rev-vdW-DF2 run on Ca2SCl2 (P-3m1) finished: volume = 25 Å3/atom
r²SCAN+rVV10 run on Cu2BaSi (Pmmn), lattice parameters set to BaNi2Si values finished: density of electronic states g(E) within roughly 0.2 eV on either side of the Fermi level = 0.341 states/eV per atom
DFT-PBEsol run on SrLiSb (P-6m2) (remark: doubtful) finished: average electronic part of the relative permittivity = 10.35, mean long-wavelength refractive index = 3.217
DFT-PBEsol run on Al3GaP2As2 (Amm2), +0.8% uniaxial strain along [100] finished: volume = 22 Å3/atom
r²SCAN+SOC run on Na4H3F (I4/mmm) finished: calculated min. direct gap = 5.401 eV
MACE-MPA-0 (machine-learned potential) run on Ni2PtY3 (P4/mmm) finished: Hill shear modulus = 29.40 GPa, Young's modulus (Voigt–Reuss–Hill average) = 79.25 GPa, elastic tensor component C11 = 137.5 GPa, elastic tensor component C12 = 58.76 GPa, elastic tensor component C13 = 61.88 GPa, elastic tensor component C33 = 140.3 GPa
DFT-r2SCAN run on ZrAl3-type InPd3 (I4/mmm) finished: cell parameter a = 4.086 Å, unit cell dimension c = 15.30 Å, D_calc = 11.28 g/cm³, average distance from each atom to its closest neighbor = 2.794 Å, minimum distance from In to its nearest neighbors = 2.798 Å, longest In bond length in the first coordination shell = 2.890 Å
PET-MAD-S 1.6 (machine-learned potential) run on PdRb2AsP (P2_1/m), (001)-plane biaxial strain: -1.2% finished: volume = 29 Å3/atom
DFT-r2SCAN run on TiAg3LiSeS3 (R3m) finished: volume = 24 Å3/atom
PBEsol+DMFT run on SrRuO3 (SRO) (I4/mcm), (110)-plane biaxial strain: -0.5% finished: largest paramagnetic-state d-shell local moment at long times = 1.163 μ_B, highest instantaneous on-site magnetic moment of the d electrons = 1.831 μ_B, m*/m_band = 2.489
DFT-r2SCAN run on SnSi11 (P-4m2) finished: volume = 21 Å3/atom
DFT-PBEsol run on AlAgPdHf (F-43m) finished: volume = 17 Å3/atom
PET-OMAD-S+D3(BJ) (machine-learned potential) run on GaIn5P4As2 (P1) finished: K0 = 68 GPa
MACE-MPA-0 (machine-learned potential) run on NaC2O2 (C2/m) (remark: doubtful) finished: formation energy from the elements = -1.2 eV per atom
DFT-r2SCAN run on BiAg2GaS4 (I-4) finished: calculated min. direct gap = 1.972 eV
PET-OMAD-S (machine-learned potential) run on La3SnP4 (Pm-3m) finished: Hill shear modulus = 18.80 GPa, Young's modulus (Voigt–Reuss–Hill average) = 51.98 GPa, largest normal-mode wavenumber at the simulation cell's Brillouin-zone center = 205.6 cm⁻¹, Voigt-Reuss-Hill Poisson ratio ν_VRH = 0.383, polycrystalline longitudinal elastic wave velocity vl = 4.337 km s⁻¹, vt (polycrystal) = 1.891 km s⁻¹
DFT-PBEsol run on Sc2GeTe (P6_3/mmc), under uniaxial strain of +3.6% in the [11-20] direction finished: volume = 23 Å3/atom
DFT (LDA) run on Li3Zn (I4/mmm) finished: density of electronic states g(E) within roughly 0.2 eV on either side of the Fermi level = 0.381 states/eV per atom, mean carrier speed at the Fermi energy = 8.323 10⁵ m/s
DFT-r2SCAN run on ordered In0.5Ga0.5Sb (Pmm2) finished: density of electronic states g(E) within roughly 0.2 eV on either side of the Fermi level = 0.369 states/eV per atom, mean carrier speed at the Fermi energy = 10.64 10⁵ m/s
DFT-HSE06 run on ordered Hg0.25Mg0.75S0.25Te0.75 (C2), lattice parameters set to HgMn3STe3 values finished: calculated bandgap energy = 1.6 eV
AM05 run on Mn2Fe2HfZrSi4 (C222) finished: calculated bandgap energy = 0.0 eV
DFT-PBEsol run on MgSrO2 (P3_121) finished: formation energy from the elements = -2.7 eV per atom
DFT-PBEsol run on ordered CsBaAs0.5Sb0.5 (P4mm), at a pressure of 1 GPa (remark: doubtful) finished: average electronic part of the relative permittivity = 7.330, mean long-wavelength refractive index = 2.707
LAK run on MgIr3V2 (P4/mmm) finished: formation energy from the elements = -0.6 eV per atom
DFT-r2SCAN run on post-perovskite calcium tin oxide, under uniaxial strain of -2% in the [100] direction finished: longest Sn bond length in the first coordination shell = 2.091 Å, avg. transverse strain εT = 0.330 %
MACE-MPA-0 (machine-learned potential) run on TaNbMoNi (F-43m) finished: volume = 16 Å3/atom
PET-OMAD-S+D3(BJ) (machine-learned potential) run on GaPdHfLi (F-43m) finished: formation energy from the elements = -0.6 eV per atom
HSE06+D3(BJ) run on W3MoS5Se3 (P3m1), +0.8% uniaxial strain along [11-20] (remark: without LO-TO splitting) finished: highest phonon wavenumber at q = 0 (without LO–TO splitting) = 495 cm⁻¹
HSEsol run on 2H-chromium disulfide (remark: doubtful: a missing or small moment may come from starting with too little spin, or none) finished: calculated bandgap energy = 0.9 eV
DFT (LDA) run on Ba3Rh6Zn2Cd (C2/m) (remark: doubtful: it includes the strain energy of another functional's geometry) finished: ΔH_mix relative to BaRh2Zn (R-3m) and BaRh2Cd (R-3m) = 7.881 meV atom⁻¹
r²SCAN+D3(BJ) run on Al3Ga2In2As7 (R3m) finished: electron effective mass = 0.08 m0
MACE-MPA-0 (machine-learned potential) run on InYSTe (R3m) finished: Hill shear modulus = 8.42 GPa, Young's modulus (Voigt–Reuss–Hill average) = 21.22 GPa, elastic tensor component C11 = 54.15 GPa, elastic tensor component C12 = 13.42 GPa, elastic tensor component C13 = 6.13 GPa, elastic tensor component C33 = 11.45 GPa